formula  symmetry  case  functional  remark  result
TaNbN2  P-6m2  (11-20) surface, 4.5 Å film  PBE  -  mean distance to the nearest neighbour 2.036 Å; distance between the film's outermost nuclei 2.936 Å; shortest distance between two atoms 1.999 Å
CuAl3  C2/m  (010) surface, 8.4 Å film  LDA  -  work function 4.19 eV
HfVN2  #187  neutral vanadium vacancy, simulation box of 32 atoms  r2SCAN  doubtful: the cells may be in different spin or electronic states, so their differences needn't come from the stated change  density of states within about 0.4 eV of the Fermi level 0.469 states/eV per atom; net spin moment of the cell 10.78 μB
Ti2HfCN2  I4/mmm  (110) surface, 8.8 Å film  PBEsol  -  mean distance to the nearest neighbour 2.069 Å; distance between the film's outermost nuclei 6.768 Å; shortest distance between two atoms 1.960 Å